Computed values

| Formula | System | Theory | Remark | Segregation energy at the most favorable segregation site, referenced to the lowest-energy bulk Mo site (negative means segregation is favorable) [eV] |
|---|---|---|---|---|
| W segregated to the Σ3 (111)[1-10] symmetric tilt GB in body-centred cubic Mo | 1.45 solute atoms per nm² | r2SCAN | this method missed its lab check; the solute's site lies off the boundary plane | 0.00 |